Relaxed structures from a DFT study of these cases:
- tricarbonyl(trimethylenemethane)ruthenium adsorbed on a full inhibitor layer of pentanenitrile (bound by BuCN → C5H8N* + ½ H2; 2.8 per nm²) on bare TiN(100)
- the reaction Ru(tmm)(CO)3 → Ru(tmm)(CO)2* + CO* (Ru(tmm)(CO)3 = tricarbonyl(trimethylenemethane)ruthenium) at a full inhibitor layer of pentanenitrile (bound by BuCN → C5H8N* + ½ H2; 2.8 per nm²) on bare TiN(100)
- the reaction [C5H8N]* + Ru(tmm)(CO)3 → [C5H8N]Ru(tmm)(CO)2* + CO (Ru(tmm)(CO)3 = tricarbonyl(trimethylenemethane)ruthenium) at a full inhibitor layer of pentanenitrile (bound by BuCN → C5H8N* + ½ H2; 2.8 per nm²) on bare TiN(100)
- tricarbonyl(trimethylenemethane)ruthenium adsorbed on a full inhibitor layer of pentanenitrile (bound by BuCN → C5H8N* + ½ H2; 2.8 per nm²), less one molecule per cell, on bare TiN(100)
- the reaction [C5H8N]* + Ru(tmm)(CO)3 → [C5H8N]Ru(tmm)(CO)2* + CO (Ru(tmm)(CO)3 = tricarbonyl(trimethylenemethane)ruthenium) at a full inhibitor layer of pentanenitrile (bound by BuCN → C5H8N* + ½ H2; 2.8 per nm²), less one molecule per cell, on bare TiN(100)

They can include metastable forms and reference structures, such as a clean host or a free molecule. Learned potentials proposed many of the starting structures, and made any amorphous part.

A slab (C27H38N84O3RuTi80), relaxed in r2SCAN+rVV10 with the first 80 atoms held:
233
Lattice="13.3585 0 0 0 13.3585 0 0 0 27.5" pbc="T T F"
N 0 0 6
N 6.679 0 6
Ti 4.676 0.668 6
Ti 11.355 0.668 6
N 2.672 1.336 6
N 9.351 1.336 6
Ti 0.668 2.004 6
Ti 7.347 2.004 6
N 5.343 2.672 6
N 12.023 2.672 6
Ti 3.34 3.34 6
Ti 10.019 3.34 6
N 1.336 4.008 6
N 8.015 4.008 6
Ti 6.011 4.676 6
Ti 12.691 4.676 6
N 4.008 5.343 6
N 10.687 5.343 6
Ti 2.004 6.011 6
Ti 8.683 6.011 6
N 0 6.679 6
N 6.679 6.679 6
Ti 4.676 7.347 6
Ti 11.355 7.347 6
N 2.672 8.015 6
N 9.351 8.015 6
Ti 0.668 8.683 6
Ti 7.347 8.683 6
N 5.343 9.351 6
N 12.023 9.351 6
Ti 3.34 10.019 6
Ti 10.019 10.019 6
N 1.336 10.687 6
N 8.015 10.687 6
Ti 6.011 11.355 6
Ti 12.691 11.355 6
N 4.008 12.023 6
N 10.687 12.023 6
Ti 2.004 12.691 6
Ti 8.683 12.691 6
Ti 0 0 8.112
Ti 6.679 0 8.112
N 4.676 0.668 8.112
N 11.355 0.668 8.112
Ti 2.672 1.336 8.112
Ti 9.351 1.336 8.112
N 0.668 2.004 8.112
N 7.347 2.004 8.112
Ti 5.343 2.672 8.112
Ti 12.023 2.672 8.112
N 3.34 3.34 8.112
N 10.019 3.34 8.112
Ti 1.336 4.008 8.112
Ti 8.015 4.008 8.112
N 6.011 4.676 8.112
N 12.691 4.676 8.112
Ti 4.008 5.343 8.112
Ti 10.687 5.343 8.112
N 2.004 6.011 8.112
N 8.683 6.011 8.112
Ti 0 6.679 8.112
Ti 6.679 6.679 8.112
N 4.676 7.347 8.112
N 11.355 7.347 8.112
Ti 2.672 8.015 8.112
Ti 9.351 8.015 8.112
N 0.668 8.683 8.112
N 7.347 8.683 8.112
Ti 5.343 9.351 8.112
Ti 12.023 9.351 8.112
N 3.34 10.019 8.112
N 10.019 10.019 8.112
Ti 1.336 10.687 8.112
Ti 8.015 10.687 8.112
N 6.011 11.355 8.112
N 12.691 11.355 8.112
Ti 4.008 12.023 8.112
Ti 10.687 12.023 8.112
N 2.004 12.691 8.112
N 8.683 12.691 8.112
N 0.001 -0.001 10.234
Ti 4.683 0.689 10.243
Ti 11.369 0.659 10.22
N 9.348 1.329 10.24
Ti 0.689 2.018 10.228
Ti 7.328 1.996 10.216
N 5.339 2.671 10.249
N 12.023 2.671 10.234
Ti 3.333 3.321 10.239
Ti 10.008 3.345 10.219
N 1.34 4.007 10.247
N 8.012 4.008 10.235
Ti 6.004 4.649 10.224
Ti 12.703 4.673 10.229
N 4.007 5.343 10.244
N 10.691 5.349 10.24
Ti 1.992 5.993 10.234
Ti 8.685 6.02 10.224
N 0.002 6.681 10.244
N 6.68 6.681 10.239
Ti 4.686 7.368 10.221
Ti 11.371 7.36 10.238
N 2.668 8.011 10.243
N 9.352 8.018 10.244
Ti 0.66 8.699 10.234
Ti 7.341 8.714 10.222
Ti 3.338 10.021 10.23
Ti 10.02 10.017 10.235
N 1.344 10.688 10.247
N 8.02 10.686 10.25
Ti 6.026 11.347 10.236
Ti 12.709 11.331 10.227
N 10.685 12.021 10.242
Ti 1.988 12.696 10.243
Ti 8.651 12.676 10.232
N 2.675 1.329 10.262
N 5.34 9.358 10.252
N 12.02 9.351 10.257
N 4.009 12.029 10.252
N 6.672 13.354 10.257
Ti 9.352 1.336 12.222
Ti 12.004 2.676 12.214
Ti 8.021 4.018 12.232
Ti 4.009 5.349 12.228
Ti 10.68 5.344 12.235
Ti 6.682 6.68 12.223
Ti 2.682 8.013 12.232
Ti 9.36 8.01 12.247
Ti 4.006 12.025 12.241
Ti 10.679 12.024 12.225
Ti 13.356 0.001 12.263
N 4.66 0.663 12.334
N 0.637 2.003 12.312
N 7.373 2.017 12.297
N 3.356 3.355 12.337
Ti 0.001 6.672 12.262
N 0.684 8.665 12.323
N 7.359 8.657 12.3
N 10.021 10.021 12.349
N 6.005 11.369 12.323
N 12.682 11.377 12.302
N 11.34 0.672 12.358
Ti 2.682 1.321 12.372
Ti 5.351 2.684 12.371
N 10.015 3.336 12.381
Ti 1.327 4.007 12.365
N 6.015 4.687 12.351
N 12.676 4.667 12.363
N 2.01 6.015 12.366
N 8.679 6.012 12.392
N 4.675 7.334 12.372
N 11.352 7.339 12.386
Ti 5.321 9.338 12.366
Ti 12.009 9.345 12.373
N 3.341 10.016 12.355
Ti 1.351 10.685 12.367
Ti 8.019 10.683 12.379
N 2.006 12.686 12.364
N 8.693 12.694 12.379
Ti 6.688 13.34 12.373
O 13.14 0.064 14.56
N 6.574 0.206 14.566
N 2.517 1.516 14.591
H 0.619 7.201 14.557
N 5.528 9.424 14.556
N 12.233 9.578 14.558
C 6.149 1.294 14.735
C 1.996 2.565 14.742
C 5.684 2.598 14.741
H 7.609 3.588 14.731
H 12.887 5.78 14.682
H 8.856 8.448 14.693
C 6.597 9.899 14.725
C 13.29 10.078 14.735
C 7.892 10.38 14.736
C 1.395 3.809 14.763
C 1.215 10.582 14.756
H 2.719 5.539 14.861
H 0.331 3.722 14.992
H 6.233 4.645 15.028
H 9.934 9.791 15.04
H 1.269 11.644 14.996
H 4.672 2.673 15.139
H 3.258 9.987 15.053
H 7.964 11.397 15.124
C 0.089 6.531 15.248
H 2.11 8.681 15.237
C 6.643 3.658 15.267
C 8.939 9.401 15.254
C 12.563 0.61 15.396
O 10.948 4.107 15.481
C 2.087 4.94 15.533
C 2.276 9.745 15.461
H 12.721 7.155 15.769
C 11.203 3.1 15.969
C 1.077 5.871 16.203
H 2.754 4.537 16.304
H 9.887 7.161 16.582
C 10.009 0.542 16.688
H 8.757 4.765 16.692
C 8.839 9.054 16.738
O 9.029 13.316 16.665
Ru 11.693 1.464 16.838
C 6.939 3.583 16.764
H 1.625 6.644 16.752
H 7.852 8.627 16.948
H 7.421 2.623 16.984
H 0.513 5.303 16.951
H 10.925 8.528 16.983
C 2.312 9.941 16.98
H 7.314 5.698 17.066
C 7.811 4.739 17.236
C 9.94 8.089 17.161
H 2.595 10.981 17.185
H 5.989 3.58 17.309
H 8.904 9.981 17.319
H 3.119 9.322 17.386
H 0.196 10.28 17.355
H 1.096 1.722 17.469
H 0.68 8.596 17.485
C 1.002 9.622 17.687
C 0.201 2.22 17.821
H 0.248 3.299 17.883
H 0.062 12.93 18.095
H 9.865 7.825 18.218
H 8.039 4.667 18.301
C 12.542 0.117 18.418
C 12.659 1.518 18.681
H 1.098 9.734 18.769
C 11.423 2.189 18.947
H 11.792 12.903 18.949
H 11.424 3.268 19.038
H 10.652 1.664 19.496

A slab (C27H38N84O3RuTi80), relaxed in r2SCAN+rVV10 with the first 80 atoms held:
233
Lattice="13.3585 0 0 0 13.3585 0 0 0 27.5" pbc="T T F"
N 0 0 6
N 6.679 0 6
Ti 4.676 0.668 6
Ti 11.355 0.668 6
N 2.672 1.336 6
N 9.351 1.336 6
Ti 0.668 2.004 6
Ti 7.347 2.004 6
N 5.343 2.672 6
N 12.023 2.672 6
Ti 3.34 3.34 6
Ti 10.019 3.34 6
N 1.336 4.008 6
N 8.015 4.008 6
Ti 6.011 4.676 6
Ti 12.691 4.676 6
N 4.008 5.343 6
N 10.687 5.343 6
Ti 2.004 6.011 6
Ti 8.683 6.011 6
N 0 6.679 6
N 6.679 6.679 6
Ti 4.676 7.347 6
Ti 11.355 7.347 6
N 2.672 8.015 6
N 9.351 8.015 6
Ti 0.668 8.683 6
Ti 7.347 8.683 6
N 5.343 9.351 6
N 12.023 9.351 6
Ti 3.34 10.019 6
Ti 10.019 10.019 6
N 1.336 10.687 6
N 8.015 10.687 6
Ti 6.011 11.355 6
Ti 12.691 11.355 6
N 4.008 12.023 6
N 10.687 12.023 6
Ti 2.004 12.691 6
Ti 8.683 12.691 6
Ti 0 0 8.112
Ti 6.679 0 8.112
N 4.676 0.668 8.112
N 11.355 0.668 8.112
Ti 2.672 1.336 8.112
Ti 9.351 1.336 8.112
N 0.668 2.004 8.112
N 7.347 2.004 8.112
Ti 5.343 2.672 8.112
Ti 12.023 2.672 8.112
N 3.34 3.34 8.112
N 10.019 3.34 8.112
Ti 1.336 4.008 8.112
Ti 8.015 4.008 8.112
N 6.011 4.676 8.112
N 12.691 4.676 8.112
Ti 4.008 5.343 8.112
Ti 10.687 5.343 8.112
N 2.004 6.011 8.112
N 8.683 6.011 8.112
Ti 0 6.679 8.112
Ti 6.679 6.679 8.112
N 4.676 7.347 8.112
N 11.355 7.347 8.112
Ti 2.672 8.015 8.112
Ti 9.351 8.015 8.112
N 0.668 8.683 8.112
N 7.347 8.683 8.112
Ti 5.343 9.351 8.112
Ti 12.023 9.351 8.112
N 3.34 10.019 8.112
N 10.019 10.019 8.112
Ti 1.336 10.687 8.112
Ti 8.015 10.687 8.112
N 6.011 11.355 8.112
N 12.691 11.355 8.112
Ti 4.008 12.023 8.112
Ti 10.687 12.023 8.112
N 2.004 12.691 8.112
N 8.683 12.691 8.112
Ti 11.358 0.66 10.226
N 9.348 1.328 10.235
Ti 0.688 2.009 10.234
Ti 7.338 1.993 10.228
N 5.341 2.668 10.248
N 12.023 2.667 10.232
Ti 3.333 3.323 10.239
Ti 10.007 3.329 10.225
N 1.337 4.007 10.237
N 8.013 4.006 10.233
Ti 6.004 4.65 10.218
Ti 12.7 4.668 10.217
N 4.008 5.345 10.24
N 10.688 5.346 10.236
Ti 1.999 5.996 10.228
Ti 8.681 6.019 10.219
N 0.002 6.682 10.228
N 6.68 6.681 10.236
Ti 4.689 7.369 10.222
Ti 11.366 7.365 10.221
N 2.672 8.014 10.241
N 9.35 8.019 10.239
Ti 0.664 8.704 10.22
Ti 7.342 8.713 10.22
Ti 3.341 10.033 10.238
Ti 10.017 10.021 10.23
Ti 12.71 11.332 10.234
Ti 6.016 11.353 10.247
N 10.686 12.02 10.244
Ti 8.657 12.688 10.244
Ti 4.677 0.68 10.259
N 2.674 1.33 10.266
N 5.341 9.359 10.252
N 12.019 9.353 10.251
N 1.344 10.69 10.253
N 8.017 10.691 10.25
N 4.009 12.03 10.259
Ti 2.001 12.692 10.264
N 0.002 13.355 10.255
N 6.671 13.357 10.263
Ti 12.012 2.671 12.213
Ti 8.022 4.02 12.225
Ti 4.011 5.347 12.226
Ti 10.687 5.346 12.224
Ti 6.683 6.68 12.226
Ti 13.357 6.675 12.224
Ti 2.684 8.003 12.236
Ti 9.357 8.009 12.236
Ti 10.686 12.018 12.23
N 4.658 0.676 12.344
Ti 9.361 1.338 12.266
N 0.637 2.006 12.324
N 7.368 2.024 12.305
N 3.351 3.368 12.337
Ti 1.316 4.036 12.321
N 6.021 4.687 12.338
N 12.67 4.677 12.343
N 0.677 8.652 12.288
N 7.364 8.658 12.301
N 3.341 10.007 12.338
N 6.014 11.368 12.321
N 12.682 11.361 12.329
Ti 4.004 12.022 12.306
Ti 13.349 13.352 12.292
N 11.354 0.667 12.354
Ti 2.675 1.369 12.361
Ti 5.352 2.687 12.372
N 10.021 3.348 12.379
N 2.008 6.019 12.371
N 8.684 6.013 12.384
N 4.678 7.334 12.37
N 11.351 7.332 12.365
Ti 5.332 9.331 12.361
Ti 11.998 9.334 12.36
N 10.02 10.015 12.351
Ti 1.336 10.664 12.377
Ti 8.025 10.687 12.384
N 1.995 12.689 12.391
N 8.694 12.686 12.375
Ti 6.691 13.349 12.375
H 0.332 6.742 14.433
N 5.561 9.401 14.544
N 6.589 0.235 14.582
O 9.452 1.289 14.63
N 2.482 1.849 14.626
N 12.203 9.376 14.562
O 4.027 11.929 14.594
C 6.134 1.313 14.741
H 7.371 3.91 14.654
H 5.074 5.154 14.697
C 13.299 9.786 14.728
C 6.603 9.928 14.716
C 1.251 10.22 14.726
C 7.88 10.452 14.739
O 13.166 13.261 14.722
C 5.634 2.601 14.751
C 1.856 2.861 14.773
H 0.003 3.647 14.792
C 1.053 3.942 14.795
H 2.102 8.229 14.785
H 7.313 6.322 14.871
H 8.874 8.539 14.864
H 3.279 9.535 14.881
H 11.869 5.073 15.001
H 4.606 2.635 15.107
H 9.925 9.913 15.136
H 7.905 11.486 15.09
C 2.293 9.225 15.224
H 1.363 11.193 15.201
C 6.52 3.701 15.328
H 2.317 5.626 15.251
C 3.399 12.609 15.3
C 0.735 0.001 15.423
C 0.273 6.278 15.431
C 8.927 9.53 15.352
C 5.741 4.992 15.554
C 1.356 5.209 15.57
H 11.533 6.688 15.631
C 12.206 5.834 15.712
C 6.637 6.207 15.732
C 9.424 1.133 15.751
H 6.062 7.128 15.831
H 0.523 7.103 16.103
Ru 2.34 0.421 16.271
H 6.985 3.399 16.276
H 5.088 4.87 16.426
H 1.455 4.979 16.639
H 7.278 6.104 16.612
H 12.114 5.418 16.718
C 2.331 9.094 16.746
H 3.25 7.127 16.815
H 4.392 8.467 16.88
C 8.769 9.324 16.858
H 9.661 7.356 16.983
H 1.346 8.792 17.121
H 7.755 8.967 17.069
C 3.411 8.131 17.22
H 10.812 8.676 17.178
H 2.514 10.092 17.161
C 9.797 8.35 17.418
H 8.861 10.297 17.352
H 4.139 2.288 17.453
C 3.899 1.251 17.663
H 1.763 2.844 17.692
H 4.741 0.589 17.828
C 1.559 1.797 17.886
H 0.559 1.558 18.226
C 2.64 0.946 18.261
H 3.432 8.051 18.309
C 2.315 12.903 18.284
H 9.714 8.253 18.502
H 3.112 12.193 18.467
H 1.33 12.603 18.621

A slab (C26H38N84O2RuTi80), relaxed in r2SCAN+rVV10 with the first 80 atoms held:
231
Lattice="13.3585 0 0 0 13.3585 0 0 0 27.5" pbc="T T F"
N 0 0 6
N 6.679 0 6
Ti 4.676 0.668 6
Ti 11.355 0.668 6
N 2.672 1.336 6
N 9.351 1.336 6
Ti 0.668 2.004 6
Ti 7.347 2.004 6
N 5.343 2.672 6
N 12.023 2.672 6
Ti 3.34 3.34 6
Ti 10.019 3.34 6
N 1.336 4.008 6
N 8.015 4.008 6
Ti 6.011 4.676 6
Ti 12.691 4.676 6
N 4.008 5.343 6
N 10.687 5.343 6
Ti 2.004 6.011 6
Ti 8.683 6.011 6
N 0 6.679 6
N 6.679 6.679 6
Ti 4.676 7.347 6
Ti 11.355 7.347 6
N 2.672 8.015 6
N 9.351 8.015 6
Ti 0.668 8.683 6
Ti 7.347 8.683 6
N 5.343 9.351 6
N 12.023 9.351 6
Ti 3.34 10.019 6
Ti 10.019 10.019 6
N 1.336 10.687 6
N 8.015 10.687 6
Ti 6.011 11.355 6
Ti 12.691 11.355 6
N 4.008 12.023 6
N 10.687 12.023 6
Ti 2.004 12.691 6
Ti 8.683 12.691 6
Ti 0 0 8.112
Ti 6.679 0 8.112
N 4.676 0.668 8.112
N 11.355 0.668 8.112
Ti 2.672 1.336 8.112
Ti 9.351 1.336 8.112
N 0.668 2.004 8.112
N 7.347 2.004 8.112
Ti 5.343 2.672 8.112
Ti 12.023 2.672 8.112
N 3.34 3.34 8.112
N 10.019 3.34 8.112
Ti 1.336 4.008 8.112
Ti 8.015 4.008 8.112
N 6.011 4.676 8.112
N 12.691 4.676 8.112
Ti 4.008 5.343 8.112
Ti 10.687 5.343 8.112
N 2.004 6.011 8.112
N 8.683 6.011 8.112
Ti 0 6.679 8.112
Ti 6.679 6.679 8.112
N 4.676 7.347 8.112
N 11.355 7.347 8.112
Ti 2.672 8.015 8.112
Ti 9.351 8.015 8.112
N 0.668 8.683 8.112
N 7.347 8.683 8.112
Ti 5.343 9.351 8.112
Ti 12.023 9.351 8.112
N 3.34 10.019 8.112
N 10.019 10.019 8.112
Ti 1.336 10.687 8.112
Ti 8.015 10.687 8.112
N 6.011 11.355 8.112
N 12.691 11.355 8.112
Ti 4.008 12.023 8.112
Ti 10.687 12.023 8.112
N 2.004 12.691 8.112
N 8.683 12.691 8.112
Ti 11.37 0.656 10.221
N 9.348 1.328 10.239
Ti 0.687 2.01 10.235
Ti 7.326 1.996 10.216
N 5.339 2.668 10.248
N 12.023 2.667 10.233
Ti 3.336 3.323 10.24
Ti 10.011 3.341 10.216
N 1.338 4.007 10.238
N 8.013 4.007 10.231
Ti 6.004 4.652 10.218
Ti 12.7 4.667 10.218
N 4.008 5.345 10.241
N 10.689 5.348 10.235
Ti 1.998 5.995 10.229
Ti 8.681 6.019 10.22
N 0.003 6.682 10.228
N 6.68 6.682 10.236
Ti 4.689 7.368 10.222
Ti 11.365 7.362 10.224
N 2.672 8.014 10.241
N 9.35 8.019 10.24
Ti 0.664 8.705 10.22
Ti 7.343 8.716 10.222
Ti 3.342 10.033 10.238
Ti 10.02 10.02 10.23
N 8.017 10.688 10.249
Ti 12.71 11.332 10.235
Ti 6.016 11.354 10.246
N 10.687 12.02 10.245
Ti 8.654 12.676 10.232
Ti 4.676 0.678 10.259
N 2.673 1.33 10.267
N 5.341 9.359 10.252
N 12.019 9.351 10.252
N 1.344 10.69 10.253
N 4.007 12.03 10.259
Ti 1.998 12.693 10.267
N 0.004 13.354 10.255
N 6.671 13.356 10.261
Ti 9.354 1.335 12.223
Ti 12.006 2.667 12.216
Ti 8.025 4.018 12.224
Ti 4.012 5.347 12.227
Ti 10.686 5.345 12.225
Ti 6.683 6.68 12.228
Ti 13.357 6.675 12.225
Ti 2.684 8.003 12.236
Ti 9.358 8.008 12.238
Ti 10.684 12.022 12.233
N 4.661 0.676 12.349
N 0.636 2.006 12.326
N 7.375 2.022 12.297
N 3.352 3.367 12.338
Ti 1.315 4.035 12.323
N 6.022 4.686 12.336
N 12.669 4.676 12.344
N 0.677 8.652 12.288
N 7.363 8.658 12.302
N 3.342 10.007 12.339
N 6.015 11.369 12.32
N 12.682 11.362 12.328
Ti 4.006 12.024 12.307
Ti 13.349 13.352 12.296
N 11.343 0.669 12.365
Ti 2.676 1.37 12.362
Ti 5.353 2.684 12.373
N 10.017 3.338 12.386
N 2.008 6.019 12.371
N 8.684 6.012 12.384
N 4.679 7.334 12.371
N 11.352 7.332 12.367
Ti 5.331 9.332 12.362
Ti 11.997 9.334 12.361
N 10.021 10.016 12.351
Ti 1.338 10.663 12.378
Ti 8.025 10.685 12.381
N 1.996 12.689 12.393
N 8.696 12.695 12.373
Ti 6.696 13.349 12.375
H 0.329 6.741 14.426
N 5.559 9.41 14.543
N 6.652 0.244 14.578
N 2.488 1.853 14.63
N 12.205 9.379 14.562
O 4.041 11.935 14.593
C 6.184 1.316 14.738
C 5.653 2.593 14.747
H 7.361 3.936 14.659
H 5.027 5.126 14.683
C 13.3 9.789 14.729
C 6.606 9.93 14.712
C 1.252 10.222 14.726
C 7.888 10.44 14.734
O 13.185 13.257 14.709
C 1.86 2.864 14.775
H 0.005 3.642 14.798
C 1.053 3.943 14.796
H 7.247 6.34 14.834
H 2.104 8.231 14.787
H 8.863 8.513 14.829
H 3.28 9.538 14.887
H 11.868 5.058 15.002
H 4.624 2.598 15.106
H 9.925 9.872 15.137
H 7.932 11.471 15.086
C 2.293 9.227 15.227
H 1.367 11.196 15.198
C 6.509 3.713 15.326
H 2.311 5.631 15.252
C 8.922 9.495 15.337
C 3.412 12.613 15.299
C 0.749 -0.001 15.417
C 0.266 6.279 15.425
C 5.703 4.99 15.539
C 1.35 5.213 15.569
H 11.523 6.683 15.598
C 12.198 5.833 15.7
C 6.572 6.226 15.696
H 5.98 7.137 15.782
H 0.511 7.106 16.095
Ru 2.351 0.42 16.271
H 6.972 3.425 16.279
H 5.055 4.866 16.414
H 1.447 4.985 16.639
H 7.218 6.149 16.576
H 12.098 5.435 16.713
C 2.325 9.096 16.75
H 3.253 7.134 16.817
C 8.747 9.259 16.836
H 9.63 7.284 16.924
H 4.388 8.479 16.898
H 7.727 8.904 17.028
H 1.339 8.79 17.12
C 3.406 8.136 17.228
H 10.781 8.595 17.176
H 2.503 10.094 17.165
C 9.76 8.266 17.387
H 8.839 10.22 17.353
H 4.146 2.289 17.454
C 3.908 1.252 17.664
H 1.77 2.841 17.695
H 4.751 0.591 17.828
C 1.567 1.794 17.889
H 0.567 1.552 18.228
C 2.649 0.944 18.262
H 3.418 8.051 18.317
C 2.327 12.901 18.283
H 9.657 8.14 18.467
H 3.125 12.192 18.466
H 1.342 12.599 18.62

A slab (C27H38N84O3RuTi80), relaxed in r2SCAN+rVV10 with the first 80 atoms held:
233
Lattice="13.3585 0 0 0 13.3585 0 0 0 27.5" pbc="T T F"
N 0 0 6
N 6.679 0 6
Ti 4.676 0.668 6
Ti 11.355 0.668 6
N 2.672 1.336 6
N 9.351 1.336 6
Ti 0.668 2.004 6
Ti 7.347 2.004 6
N 5.343 2.672 6
N 12.023 2.672 6
Ti 3.34 3.34 6
Ti 10.019 3.34 6
N 1.336 4.008 6
N 8.015 4.008 6
Ti 6.011 4.676 6
Ti 12.691 4.676 6
N 4.008 5.343 6
N 10.687 5.343 6
Ti 2.004 6.011 6
Ti 8.683 6.011 6
N 0 6.679 6
N 6.679 6.679 6
Ti 4.676 7.347 6
Ti 11.355 7.347 6
N 2.672 8.015 6
N 9.351 8.015 6
Ti 0.668 8.683 6
Ti 7.347 8.683 6
N 5.343 9.351 6
N 12.023 9.351 6
Ti 3.34 10.019 6
Ti 10.019 10.019 6
N 1.336 10.687 6
N 8.015 10.687 6
Ti 6.011 11.355 6
Ti 12.691 11.355 6
N 4.008 12.023 6
N 10.687 12.023 6
Ti 2.004 12.691 6
Ti 8.683 12.691 6
Ti 0 0 8.112
Ti 6.679 0 8.112
N 4.676 0.668 8.112
N 11.355 0.668 8.112
Ti 2.672 1.336 8.112
Ti 9.351 1.336 8.112
N 0.668 2.004 8.112
N 7.347 2.004 8.112
Ti 5.343 2.672 8.112
Ti 12.023 2.672 8.112
N 3.34 3.34 8.112
N 10.019 3.34 8.112
Ti 1.336 4.008 8.112
Ti 8.015 4.008 8.112
N 6.011 4.676 8.112
N 12.691 4.676 8.112
Ti 4.008 5.343 8.112
Ti 10.687 5.343 8.112
N 2.004 6.011 8.112
N 8.683 6.011 8.112
Ti 0 6.679 8.112
Ti 6.679 6.679 8.112
N 4.676 7.347 8.112
N 11.355 7.347 8.112
Ti 2.672 8.015 8.112
Ti 9.351 8.015 8.112
N 0.668 8.683 8.112
N 7.347 8.683 8.112
Ti 5.343 9.351 8.112
Ti 12.023 9.351 8.112
N 3.34 10.019 8.112
N 10.019 10.019 8.112
Ti 1.336 10.687 8.112
Ti 8.015 10.687 8.112
N 6.011 11.355 8.112
N 12.691 11.355 8.112
Ti 4.008 12.023 8.112
Ti 10.687 12.023 8.112
N 2.004 12.691 8.112
N 8.683 12.691 8.112
Ti 4.681 0.689 10.248
Ti 11.369 0.659 10.216
N 9.348 1.33 10.237
Ti 0.69 2.019 10.23
Ti 7.326 1.999 10.211
N 5.336 2.672 10.245
N 12.023 2.67 10.231
Ti 3.33 3.322 10.248
Ti 10.012 3.347 10.216
N 1.34 4.006 10.248
N 8.012 4.01 10.232
Ti 6 4.651 10.22
Ti 12.706 4.667 10.224
N 4.007 5.343 10.245
N 10.691 5.351 10.24
Ti 1.998 5.99 10.234
Ti 8.681 6.023 10.222
N 0.004 6.681 10.239
N 6.679 6.682 10.239
Ti 4.688 7.368 10.228
Ti 11.369 7.363 10.231
N 2.67 8.01 10.245
N 9.35 8.019 10.244
Ti 0.664 8.703 10.227
Ti 7.341 8.715 10.226
Ti 3.337 10.021 10.231
Ti 10.018 10.018 10.233
N 1.344 10.688 10.247
N 8.019 10.687 10.249
Ti 6.025 11.349 10.237
Ti 12.709 11.327 10.229
N 10.686 12.02 10.24
Ti 1.989 12.693 10.25
Ti 8.651 12.677 10.229
N 0.001 13.356 10.238
N 2.674 1.328 10.274
N 5.34 9.359 10.254
N 12.019 9.35 10.256
N 4.008 12.03 10.256
N 6.671 13.357 10.255
Ti 9.352 1.339 12.219
Ti 12.002 2.677 12.213
Ti 8.026 4.02 12.223
Ti 4.008 5.348 12.237
Ti 10.685 5.348 12.231
Ti 0.005 6.668 12.242
Ti 6.682 6.683 12.233
Ti 2.682 8.013 12.241
Ti 9.359 8.012 12.246
Ti 4.004 12.028 12.248
Ti 10.681 12.023 12.224
N 4.66 0.664 12.346
N 11.339 0.671 12.34
N 0.638 1.994 12.322
N 7.377 2.025 12.283
N 6.02 4.687 12.329
N 0.682 8.656 12.303
N 7.359 8.662 12.307
N 3.341 10.018 12.347
N 6.007 11.377 12.319
N 12.681 11.374 12.321
Ti 13.352 13.356 12.257
Ti 2.676 1.326 12.373
Ti 5.344 2.684 12.363
N 3.35 3.35 12.363
N 10.016 3.341 12.383
Ti 1.325 3.998 12.37
N 12.675 4.672 12.356
N 2.01 6.012 12.369
N 8.684 6.013 12.385
N 4.677 7.336 12.379
N 11.355 7.335 12.376
Ti 5.324 9.341 12.371
Ti 12.005 9.335 12.373
N 10.022 10.02 12.35
Ti 1.344 10.685 12.378
Ti 8.022 10.687 12.382
N 2.001 12.685 12.384
N 8.696 12.697 12.369
Ti 6.695 13.348 12.365
H 0.568 6.551 14.477
N 5.523 9.497 14.548
N 6.667 0.268 14.554
H 7.338 3.999 14.64
N 12.227 9.448 14.564
O 12.897 0.231 14.67
C 6.207 1.345 14.693
C 5.658 2.614 14.697
H 4.954 5.112 14.658
C 13.293 9.931 14.724
C 6.59 9.974 14.719
C 1.228 10.419 14.71
C 7.889 10.439 14.733
N 2.482 1.548 14.787
C 1.899 2.586 14.837
H 0.114 3.519 14.848
C 1.177 3.752 14.752
H 7.124 6.412 14.796
H 2.236 8.504 14.778
H 8.819 8.489 14.77
H 4.627 2.597 15.051
H 9.914 9.818 15.112
H 3.271 9.884 15.079
H 1.314 11.445 15.069
H 7.97 11.463 15.102
H 12.054 5 15.152
H 2.547 5.361 15.221
C 12.339 0.965 15.328
C 6.484 3.749 15.295
C 2.281 9.483 15.294
C 8.904 9.454 15.306
C 5.639 4.999 15.511
C 0.546 6.104 15.485
C 1.578 4.981 15.564
C 6.462 6.266 15.665
H 11.841 6.606 15.848
H 5.838 7.154 15.763
C 12.48 5.722 15.856
H 4.787 12.736 15.906
H 0.878 6.914 16.14
H 6.942 3.461 16.25
H 4.998 4.851 16.387
H 7.123 6.208 16.534
H 1.701 4.715 16.621
H 9.631 7.199 16.785
H 3.209 7.336 16.791
C 2.146 9.228 16.793
C 8.735 9.172 16.797
C 4.141 12.535 16.753
H 5.226 1.661 16.918
H 12.442 5.277 16.853
H 3.839 11.504 16.891
Ru 2.479 0.699 17.02
H 1.152 8.821 17.011
H 7.715 8.819 16.985
C 1 12.913 17.048
H 10.769 8.504 17.12
H 4.225 8.734 17.13
C 9.749 8.156 17.302
C 3.238 8.301 17.309
H 8.84 10.114 17.345
H 2.185 10.188 17.318
O 0.13 12.203 17.326
C 4.538 1.389 17.703
C 1.513 2.106 17.803
C 4.225 0.015 17.902
O 0.947 2.918 18.396
H 9.639 7.971 18.372
H 3.136 8.108 18.378
H 4.501 2.052 18.56
C 3.167 13.166 18.858
H 2.802 12.158 19.019
H 3.111 0.463 19.719
